PET-OMat-S (machine-learned potential) run on Ge2SiSn (P3m1), +0.8% biaxial strain in the (0001) plane finished: volume = 26.1 Å³/atom
SevenNet-0 (machine-learned potential) run on CoGeSi (F-43m) finished: energy of formation = -0.31 eV/atom